1. Ge2SSe (P21/m): LDA (VWN) (remark: doubtful: it includes the strain energy of another functional's geometry) energy relative to the Pmn21 ordering -0.953 meV/atom
2. SnGeS2 (Pmc21): r2SCAN+rVV10 (remark: doubtful: it includes the strain energy of another functional's geometry) energy relative to the Pmn21 ordering -3.289 meV/atom
3. GeSiO4 (P21/c): DFT (LDA) (remark: doubtful: it includes the strain energy of another functional's geometry) energy relative to the Pmn21 ordering -10.30 meV/atom